According to DFT (PBEsol), A15 triniobium aluminide (space group Pm-3n) has a N(E) within ~0.4 eV of EF of 1.283 states/eV per atom.